[rev-vdW-DF2] parallel-stacked CdCl2 (top)/HfSe2 (bottom) bilayer in the AbC BcA configuration, stacking order: bottom → top, anions: uppercase, in-plane lattices: strained to match (remark: not checked against measurements): electrostatic potential jump from the vacuum below to the vacuum above = 18.3 mV, rigid-layer shear mode frequency = 12.2 cm-1, LB mode frequency (rigid-layer approximation) = 29.2 cm-1
[optB86b-vdW] bilayer of ZrSSe (S-Zr-Se from the bottom) in AbC CbA stacking, bottom-up stacking notation, uppercase anions (remark: not checked against measurements): electrostatic potential jump from the vacuum below to the vacuum above = -116.7 mV
[HSE06-D3(BJ) on r²SCAN+rVV10 geometries] AbA Ba-stacked BP on WSSe, with the WSSe atomic planes Se, W, S from the bottom up, stacking order: bottom → top, anions: uppercase, in-plane lattices: strained to match (remark: not checked against measurements): electrostatic potential jump from the vacuum below to the vacuum above = -701.9 mV